Computed values

AlRh<sub>8</sub> [I4/mmm], neutral Rh vacancy (next to 1 Al and 11 Rh), 27-atom cell / HSEsol / average DOS within approximately ±0.4 eV of the Fermi level: 1.000 states/eV per atom
TiIrPt [P63/mmc], (11-20) surface, 8.7 Å film / vdW-DF3-opt2 / calculated band-gap energy: 0.00 eV
Al<sub>2</sub>In<sub>3</sub>N<sub>2</sub>P<sub>3</sub> [R3m] / PET-OMat-S (machine-learned potential) / elastic modulus C<sub>44</sub>: 21.96 GPa / polycrystalline Poisson's ratio ν (Hill average): 0.322 / Vickers hardness H<sub>V</sub> from an empirical formula: 5.057 GPa / polycrystalline longitudinal elastic wave velocity v<sub>l</sub>: 5.414 km s⁻¹ / polycrystalline shear wave velocity: 2.772 km s⁻¹ / Debye temperature from elastic constants: 341.8 K
InMnV<sub>6</sub> [Pm-3], neutral vanadium antisite on the Mn site, 32-atom cell / r2SCAN meta-GGA / average DOS within approximately ±0.4 eV of the Fermi level: 0.997 states/eV per atom
PdBr3 [C2/m] / r2SCAN+D3(BJ) / average layer spacing d<sub>avg</sub>: 5.793 Å
AuNiTi<sub>2</sub> [P4mm], (110) slab, 6.7 Å film / HISS / average DOS within approximately ±0.2 eV of the Fermi level: 0.483 states/eV per atom
4Hb-TaSe<sub>2</sub> [P6<sub>3</sub>/mmc], Sn-on-Se substitution (site 2 of 2), 1 in 24 / HSE06+D3(BJ) / average DOS within approximately ±0.4 eV of the Fermi level: 0.389 states/eV per atom
GaZn<sub>4</sub>Ti<sub>4</sub>Zr<sub>4</sub>Si<sub>3</sub> [I222] / GGA-PBEsol / ρ: 6.279 g/cm3 / ⟨d<sub>NN</sub>⟩: 2.791 Å / a: 5.768 Å / b lattice parameter: 7.716 Å / lattice constant c: 11.55 Å / average distance from Ga to its 12 nearest neighbors: 2.846 Å